{"compound": "Zr2VAl3", "space_group": "P4/mmm", "system": "(111) surface", "method": "r²SCAN", "surface energy γ [J/m^2]": 1.76}
{"compound": "NbPd3", "space_group": "Pmmn", "system": "(010) surface", "method": "r²SCAN", "surface energy γ [J/m^2]": 1.86}